DFT results

With r2SCAN with spin–orbit coupling, we obtain for Al2GeS (I-42d) an intrinsic thermopower at 900 K of -453 uV/K.